Calculated properties

MoW4Ta3 (space group P4/mmm)
functional: r2SCAN
unit-cell parameter a: 3.207 Å
c lattice constant: 12.85 Å
mass per unit volume: 17.26 g/cm³
mean nearest-neighbour (NN) spacing: 2.767 Å
smallest interatomic separation: 2.746 Å

Al2Pt9Mg (space group P4/mmm), substitutional Si impurity at the Al site (SiAl), 1/8 substitution
functional: r2SCAN
unit-cell parameter a: 3.899 Å
c lattice constant: 11.75 Å
mean distance between the dopant and its 12 nearest neighbours: 2.778 Å
ΔV_atom/V_atom: 0.194 %

Mn3Fe4 (space group R3m)
functional: r2SCAN
remark: not the ground state
unit-cell parameter a: 2.641 Å
c lattice constant: 44.46 Å

YBa2O3F (space group P4/nmm)
functional: r2SCAN
unit-cell parameter a: 4.367 Å
c lattice constant: 13.66 Å

GeSb2Te4 (space group R3m), Y substituting for Sb (site 1 of 2), 1 in 8
functional: r²SCAN+rVV10
unit-cell parameter a: 4.226 Å
c lattice constant: 43.18 Å
mean distance between the dopant and its 6 nearest neighbours: 3.061 Å
ΔV_atom/V_atom: 0.836 %

Al2In2P3As (space group Cm), substitutional Sn impurity at the As site (SnAs), 1/4 substitution
functional: r2SCAN
unit-cell parameter a: 13.66 Å
b-axis length: 4.013 Å
c lattice constant: 7.089 Å
mean distance between the dopant and its 4 nearest neighbours: 2.678 Å
ΔV_atom/V_atom: 1.358 %

NiHfGe (space group P63mc)
functional: r2SCAN
unit-cell parameter a: 4.064 Å
c lattice constant: 6.470 Å
mass per unit volume: 11.12 g/cm³
mean nearest-neighbour (NN) spacing: 2.484 Å
smallest interatomic separation: 2.437 Å

Ag3Cu4 (space group R-3m), Mg substituting for Ag (next to 12 Ag), 8.33% Mg
functional: r2SCAN
unit-cell parameter a: 2.744 Å
c lattice constant: 45.51 Å
mean distance between the dopant and its 12 nearest neighbours: 2.843 Å
ΔV_atom/V_atom: -0.033 %

Rh6SrSb3As (space group P-6m2), substitutional Ni impurity at the Rh site (NiRh) (11-fold site), 1/18 substitution
functional: r2SCAN
unit-cell parameter a: 7.511 Å
c lattice constant: 3.979 Å
mean distance between the dopant and its 11 nearest neighbours: 2.836 Å
ΔV_atom/V_atom: -0.363 %

chromium mononitride (CrN) (space group I4/mmm), substitutional Ti impurity at the Cr site (TiCr), 1/16 substitution
functional: r2SCAN
unit-cell parameter a: 2.946 Å
c lattice constant: 4.135 Å
mean distance between the dopant and its 6 nearest neighbours: 2.076 Å
ΔV_atom/V_atom: 0.538 %

In2Pt9W (space group P4/mmm), substitutional Zn impurity at the Pt site (ZnPt) (site 1 of 4), dopant: Zn, 2.78%
functional: r2SCAN
unit-cell parameter a: 3.994 Å
c lattice constant: 11.95 Å
mean distance between the dopant and its 12 nearest neighbours: 2.742 Å
ΔV_atom/V_atom: -0.055 %

Ba3As2P (space group P-62m)
functional: r2SCAN
unit-cell parameter a: 8.651 Å
c lattice constant: 6.538 Å

Rb2SiS3 (space group C2/m)
functional: HSE06
unit-cell parameter a: 13.50 Å
b-axis length: 6.927 Å
c lattice constant: 9.734 Å

Sn2In7 (space group P-31m)
functional: r2SCAN
unit-cell parameter a: 5.733 Å
c lattice constant: 8.418 Å

SiN2 (space group Pa-3), substitutional Cl impurity at the Si site (ClSi), 1/16 substitution
functional: r2SCAN
unit-cell parameter a: 4.477 Å
mean distance between the dopant and its 6 nearest neighbours: 2.096 Å
ΔV_atom/V_atom: 2.503 %

Al2Ga5InN8 (space group C222), substitutional P impurity at the N site (PN) (next to 1 Al, 2 Ga and 1 In), 1/16 substitution
functional: r2SCAN
unit-cell parameter a: 9.181 Å
b-axis length: 9.185 Å
c lattice constant: 4.576 Å
mean distance between the dopant and its 4 nearest neighbours: 2.256 Å
ΔV_atom/V_atom: 4.013 %

FeMg2BaH8 (space group P-3m1), substitutional Cu impurity at the Mg site (CuMg), 1/6 substitution
functional: r2SCAN
unit-cell parameter a: 4.552 Å
c lattice constant: 6.811 Å
average distance from the dopant site to its nearest neighbor: 1.576 Å
ΔV_atom/V_atom: -0.597 %

Zn2CdSe3 (space group P3m1)
functional: PBEsol
unit-cell parameter a: 4.082 Å
c lattice constant: 10.09 Å

Pt3TaS4Se4 (space group P3m1), substitutional Br impurity at the S site (BrS) (site 4 of 4), 1/12 substitution
functional: r²SCAN+D3(BJ)
unit-cell parameter a: 3.601 Å
c lattice constant: 22.02 Å
mean distance between the dopant and its 3 nearest neighbours: 2.840 Å
ΔV_atom/V_atom: 0.906 %

strontium oxychloride (Sr4OCl6) (space group P63mc), substitutional K impurity at the Sr site (KSr) (10-fold site), 1/16 substitution
functional: HSE06
unit-cell parameter a: 9.558 Å
c lattice constant: 7.253 Å
average distance from the dopant site to its nearest neighbor: 2.741 Å
ΔV_atom/V_atom: 0.892 %

Co3Ca2O8 (space group C2/m), substitutional F impurity at the O site (FO) (site 1 of 3), 1/16 substitution
functional: r2SCAN
unit-cell parameter a: 10.85 Å
b-axis length: 5.767 Å
c lattice constant: 4.888 Å
mean distance between the dopant and its 3 nearest neighbours: 2.055 Å
ΔV_atom/V_atom: 0.577 %

AlNiScO4 (space group Imma)
functional: r2SCAN
remark: not the ground state
unit-cell parameter a: 5.842 Å
b-axis length: 6.018 Å
c lattice constant: 8.264 Å

Al2GaCa, (001)-oriented slab, ca. 11 Å thick, in the ordered crystal's own setting
functional: PBEsol
unit-cell parameter a: 4.106 Å
b-axis length: 7.362 Å
mean nearest-neighbour (NN) spacing: 2.668 Å
z_max − z_min of the atomic positions: 9.483 Å

MoTiCN (space group P-3m1), substitutional Nb impurity at the Ti site (NbTi) (next to 6 N), 1/8 substitution
functional: r2SCAN
unit-cell parameter a: 2.917 Å
c lattice constant: 11.09 Å
mean distance between the dopant and its 6 nearest neighbours: 2.209 Å
ΔV_atom/V_atom: 0.684 %